Simulation summary

Within r2SCAN, YSc2HfN4 [No. 10] is found to have a reflectance (450 nm) of 21 %, a reflectance (550 nm) of 10 %, a reflectance (633 nm) of 1 % and a reflectance (650 nm) of 2 %. SrLa2Ge6 [P6/mmm] was studied in r2SCAN, where its volume equals 24.6 Å³ per atom.